Simulation summary

r2SCAN run on CoO6RuSr2 (No. 12), neutral Ru vacancy (VRu), 40-atom cell, from the pure elements finished: E_f = 4.85 eV
SevenNet-l3i5 (machine-learned potential) run on AuCu4Mg2Zn2 (No. 44) finished: formation enthalpy = -0.16 eV atom⁻¹
PET-MAD-S 1.6 (machine-learned potential) run on ordered Mg0.5Zn0.5TlF3 (No. 123) finished: C44 = 39.15 GPa, Poisson's ratio (Hill) = 0.297
r2SCAN run on SSe2Zn3 (No. 9) finished: atomic volume = 21.6 Å³ per atom
MACE-MPA-0 (machine-learned potential) run on CLu8NO6 (No. 225) finished: formation enthalpy = -2.58 eV atom⁻¹
HSE06 run on MoSe8TiZr2 (No. 12) finished: density of states within about 0.4 eV of the Fermi energy = 0.387 states/eV per atom
BEEF-vdW run on AuRh3Y2 (No. 166), substitutional Ni impurity at the Au site (NiAu), 1 in 4 finished: density of states within about 0.4 eV of the Fermi energy = 0.790 states/eV per atom
BLYP run on ZrPd2In, (110) film, about 7 Å thick, with Pb for the outermost In finished: calculated band gap = 0.00 eV
r2SCAN+D4 run on CaF12Sb2 (No. 5), two-dimensional crystal, 2 layers finished: cleavage energy = 0.18 J/m^2
r2SCAN+rVV10 run on MoSe3TaTe (No. 25), neutral Te vacancy (VTe), 24-atom cell, from the pure elements (remark: doubtful: the cells may differ in a second way, such as a distortion that only some of them made, so their differences needn't come from the stated change) finished: E_f = 2.34 eV
PBEsol run on HfGeO4 (Cmmm), neutral O vacancy (next to 1 Ge and 2 Hf), 24-atom cell, from the pure elements finished: E_f = 5.26 eV
r2SCAN run on CGe10Si5 (No. 1), neutral Ge vacancy (VGe) (site 5 of 10), 32-atom cell finished: density of states within about 0.4 eV of the Fermi energy = 0.149 states/eV per atom
PBEsol run on CNAS (Al3Ca3NbO14Si2) finished: calculated width of the largest electronic gap close to EF = 3.966 eV, calculated ε(lowest unoccupied) − ε(highest occupied) = 3.966 eV
MS0 run on NbMoSSe3 (Pmm2), Te substituting for S, 1 in 4 finished: density of states within about 0.4 eV of the Fermi energy = 0.470 states/eV per atom
r2SCAN run on body-centered tetragonal In, Nb at a substitutional site (NbIn), 1 in 32 finished: mean distance between the dopant and its 12 nearest neighbours = 3.165 Å, volume change per atom = -2.781 %
r2SCAN run on Ga2Se3 (No. 109) finished: a-axis lattice constant = 7.122 Å, cell parameter along the c axis = 11.11 Å
r2SCAN+D3(BJ) run on ordered Hf0.5Zr0.5MoO5 (No. 2) finished: formation enthalpy = -2.72 eV atom⁻¹
PBEsol run on PbSi3 (P-4m2), In substituting for Pb, 1 in 8 finished: substitution energy E_sub = -0.22 eV
MACE-MPA-0 (machine-learned potential) run on HfZrN2 (Pmmn) finished: atomic volume = 11.9 Å³ per atom
HSE06 run on CuPt8 (No. 139), neutral Cu antisite on the Pt site (CuPt) (next to 2 Cu and 10 Pt), 27-atom cell, Pt-rich (remark: doubtful: it includes the strain energy of another functional's geometry) finished: E_f = 0.46 eV
r2SCAN run on Co3Ni3Pd (No. 146), substitutional Cd impurity at the Pd site (CdPd), 1 in 4 finished: density of states within about 0.4 eV of the Fermi energy = 0.944 states/eV per atom, spin polarization ratio near the Fermi energy = -71.85 %, net spin magnetization integrated over the cell = 31.33 Bohr magnetons, highest spin magnetic moment among all atomic sites = 2.020 Bohr magnetons
PBEsol run on BaPd2SbSn (No. 129), neutral Ba vacancy (VBa), 30-atom cell finished: density of states within about 0.4 eV of the Fermi energy = 0.545 states/eV per atom
PBEsol+DMFT run on L12 FePd3 (No. 221), substitutional Ca impurity at the Pd site (CaPd), 1 in 24 finished: largest long-lived d-shell local moment in the paramagnetic state = 3.009 Bohr magnetons, highest instantaneous on-site magnetic moment of the d electrons = 3.110 Bohr magnetons
HSE06 run on (001) BaMoO4 surface (No. 11), 22.4 Å film finished: calculated minimum vertical band gap = 5.688 eV; vs observed: bulk BaMoO4 (scheelite, I41/a): optical gap = 4.3 eV (powder, solid-state synthesis at 900 C, crystallite size 154 nm, UV-Vis absorption)